DFT results

Calculations on Zr4NbC4 in I4/m with r2SCAN yield a shear modulus of 129 GPa and a modulus of elasticity in tension of 317 GPa.
Calculations on Ca2LaTaO6 in Pc with r2SCAN yield a shear modulus of 67 GPa and a modulus of elasticity in tension of 174 GPa.
Calculations on B1 LaS with r2SCAN yield a shear modulus of 42 GPa and a modulus of elasticity in tension of 107 GPa.
Calculations on monoclinic ZrVO₄ in P2/c, No. 13 with r2SCAN yield a shear modulus of 99 GPa and a modulus of elasticity in tension of 260 GPa.
Calculations on Fe2Co3Ge in P-3m1 with r2SCAN yield a shear modulus of 108 GPa and a modulus of elasticity in tension of 276 GPa.
Calculations on orthorhombic AcPt₂Al in Pnma, No. 62 with r2SCAN yield a shear modulus of 27 GPa and a modulus of elasticity in tension of 74 GPa.
With r2SCAN, we obtain for L21 Cu₂HfAl a shear modulus of 59 GPa and a modulus of elasticity in tension of 155 GPa.
With r2SCAN+U, we obtain for kusachiite (Bi₂CuO₄) a shear modulus of 28 GPa and a modulus of elasticity in tension of 72 GPa.
With r2SCAN, we obtain for orthorhombic HfRhGe₂ in Pbam, No. 55 a shear modulus of 71 GPa and a modulus of elasticity in tension of 186 GPa.
With r2SCAN, we obtain for MnP4 in Cc a shear modulus of 127 GPa and a modulus of elasticity in tension of 294 GPa.
Calculations on monoclinic Mn₃Ga₂O₈ in C2/m, No. 12 with r2SCAN+U+rVV10 yield a shear modulus of 66 GPa and a modulus of elasticity in tension of 168 GPa.
Calculations on orthorhombic RbCu₂TaTe₄ in Ama2, No. 40 with r2SCAN+rVV10 yield a shear modulus of 9 GPa and a modulus of elasticity in tension of 25 GPa.
Calculations on TaNb8 in I4/mmm with PBEsol yield a shear modulus of 33 GPa and a modulus of elasticity in tension of 94 GPa.
With r2SCAN, we obtain for MnP-type IrSi in Pnma a shear modulus of 95 GPa and a modulus of elasticity in tension of 251 GPa.
Calculations on triclinic Ca₅FeSi₆O₁₈ in P-1, No. 2 with r2SCAN yield a shear modulus of 51 GPa and a modulus of elasticity in tension of 132 GPa.
Calculations on orthorhombic Bi₃GeSe₆ in Cmc2₁, No. 36 with r2SCAN+rVV10 yield a shear modulus of 13 GPa and a modulus of elasticity in tension of 36 GPa.